Computed values

HfGeC6 (P63mc, No. 186) / r2SCAN / shear modulus 12 GPa / Young's modulus 31 GPa
SnRhSbO6 (Cmmm, No. 65) / r2SCAN / volume 11.5 Å³/atom